PBEsol+D3(BJ) gives a neutral missing C atom (V$_\text{C}$) (site 2 of 2) in monoclinic GeC [P2/m, no. 10] (supercell size: 32 atoms) (remark: doubtful: the moment doesn't fit the electron count, so bands are partly filled on this k-mesh) a total spin magnetic moment of the cell of 1.051 Bohr magnetons and a largest local spin magnetic moment μ$_{spin}$ of 0.482 Bohr magnetons.